{"compound": "gaseous TeFCl", "method": "PBE0-D3(BJ)", "permanent dipole moment [D]": 2.22, "HOMO level [eV]": -6.67, "computed HOMO-LUMO separation [eV]": 3.94, "zero-point energy (ZPE) [kJ/mol]": 7.1, "standard-state entropy at 298 K [J/(mol K)]": 298, "harmonic frequency of the mode with the highest IR intensity [cm⁻¹]": 631}
{"compound": "gaseous MoO2Cl2", "method": "PBE0-D3(BJ)", "permanent dipole moment [D]": 1.17, "HOMO level [eV]": -9.98, "computed HOMO-LUMO separation [eV]": 6.18, "zero-point energy (ZPE) [kJ/mol]": 24.6, "standard-state entropy at 298 K [J/(mol K)]": 338, "harmonic frequency of the mode with the highest IR intensity [cm⁻¹]": 1036}